Q: What does rev-vdW-DF2 give for ordered SnS1.5Se0.5 (P-1) (biaxially strained by -3.6% in the (001) plane) (remark: doubtful: the gap is so narrow that the bands may be inverted)?
A: The orientationally averaged effective hole mass (harmonic average) is 0.589 m_0.

Task: estimate the rVV10 result for C2 N4 O4 Se3 (C2/c).
Answer: orientationally averaged effective hole mass (harmonic average) 2.256 m_0

Q: What does PBEsol give for ordered TiAuAl0.5In0.5 (P-4m2) (remark: doubtful)?
A: The orientationally averaged effective hole mass (harmonic average) is 1.032 m_0.

Task: estimate the r2SCAN result for ordered In0.5Ga0.375Al0.125Sb (P-4m2) (remark: doubtful: the gap is so narrow that the bands may be inverted).
Answer: orientationally averaged effective hole mass (harmonic average) 0.043 m_0

Q: What does SOGGA give for sodium mercury gallium sulfide (NaHg2GaS4) (I-42m)?
A: The orientationally averaged effective hole mass (harmonic average) is 0.332 m_0.

Q: What does PBEsol give for SrPbSnO4 (Cmcm) (remark: doubtful)?
A: The orientationally averaged effective hole mass (harmonic average) is 1.234 m_0.

Task: estimate the r2SCAN+rVV10 result for lead tin sulfide (PbSnS2) (Amm2) (biaxially strained by +2% in the (001) plane).
Answer: orientationally averaged effective hole mass (harmonic average) 0.229 m_0, E(ε) − E(0) 7.691 meV per atom and average of the two in-plane principal stresses (tension taken as positive) 2.397 GPa

Task: estimate the PBEsol result for lead magnesium sulfide (PbMgS2) (P3m1) (at 8 GPa).
Answer: orientationally averaged effective hole mass (harmonic average) 0.495 m_0

Task: estimate the mBJ result for strontium tin hafnium oxide (Sr3SnHf2O9) (P4/mmm) (at 1.5 GPa).
Answer: orientationally averaged effective hole mass (harmonic average) 1.587 m_0

Task: estimate the LDA result for PtS2 (platinum disulfide) (P63mc).
Answer: orientationally averaged effective hole mass (harmonic average) 2.862 m_0, isotropic shear modulus μ (Hill approximation) 35.52 GPa, VRH-averaged elastic modulus E 90.76 GPa, elastic constant C11 189.7 GPa and elastic constant C12 79.74 GPa

Task: estimate the PBEsol result for YbNbO4 (ytterbium niobate) (I41/amd) (remark: 4f levels left out).
Answer: orientationally averaged effective hole mass (harmonic average) 1.389 m_0, isotropic shear modulus μ (Hill approximation) 39.26 GPa, VRH-averaged elastic modulus E 108.2 GPa, elastic constant C11 252.8 GPa and elastic constant C12 86.94 GPa

Q: What does SCAN give for Nb2MoO8 (Cmm2) (+1% biaxial strain in the (001) plane)?
A: The orientationally averaged effective hole mass (harmonic average) is 2.291 m_0.

Q: What does r2SCAN+D3(BJ) give for C5FeO5 (C2/c) (remark: doubtful)?
A: The orientationally averaged effective hole mass (harmonic average) is 6.370 m_0.

Task: estimate the vdW-DF2 result for S (sulfur) (Cmcm) (at 3 GPa) (remark: doubtful).
Answer: orientationally averaged effective hole mass (harmonic average) 0.518 m_0

Q: What does LDA give for cesium palladium hydride (Cs2PdH6) (Fm-3m) (remark: doubtful)?
A: The orientationally averaged effective hole mass (harmonic average) is 1.500 m_0.

Task: estimate the r2SCAN result for PbTa2O6 (lead metatantalate) (P4/mmm) (remark: doubtful).
Answer: orientationally averaged effective hole mass (harmonic average) 1.037 m_0